{"formula": "gas-phase reaction Cu(NEt2) → Cu(NHEt) + C2H4", "xc": "ωB97M(2)//PBE0-D3(BJ)", "remark": "not checked against measurements; the program warned about an electronic state", "one-step enthalpic barrier at 298 K [kJ mol⁻¹]": 233.3}
{"formula": "HCOOH* decomposition to HCOO* + H* over Ru(0001) in the presence of coadsorbed ethylcyclopentadienyl (EtCp) at 1.3 nm⁻²", "case": "in-plane cell area 1.59 nm²", "xc": "RPBE//rev-vdW-DF2", "barrier height from the adsorbed reactant to the transition state [eV]": 0.38, "reverse reaction barrier with respect to separately adsorbed products [eV]": 1.10}
{"formula": "4H-SiC", "sg": "P63mc", "case": "Mg on Si's site next to Mg on Si's site, 4H polytype, charge -1, C1 but nearly Cs symmetry, local vibrational mode: the 3rd highest of 3, mostly of atoms other than the defect's Mg, in a phonon gap", "xc": "HSE06 at r2SCAN's lattice", "remark": "its lab check passed, but had no case like this; the ground state's spin is unsure", "harmonic frequency [cm⁻¹]": 639}
{"formula": "RuO₄ adsorption on clean P4_2/mnm TiO₂(110)", "case": "associative (non-dissociative) adsorption at 0.87 nm⁻²", "xc": "ωB97M-V//r2SCAN+rVV10", "remark": "not checked against measurements; depends on the slab's thickness", "adsorption energy, defined as E(adsorbate/surface) − E(surface) − E(free adsorbate) [eV]": -0.95}